DFT results

fluorinated monoclinic HfO2(-111) surface at a F coverage of 18.3 nm⁻², reaction Hf* + 4 F* + 3 CH3COOH(g) → Hf vacancy + HfF(CH3COO)3(g) + 3 HF(g) at a top Hf atom (originally bonded to 6 F; already out on the surface, 6.3 Å from its lattice site), rebuilt surface structure, A_cell = 1.31 nm² / ωB97M-V//r2SCAN+rVV10 (remark: r2SCAN+rVV10 missed its lab check on which materials etch; the last uptake includes an O atom's return to its site; the surface has many rebuilt forms, and lower ones may exist; the surface is metastable, as it has a lower form) / overall ΔE per removed atom: 2.60 eV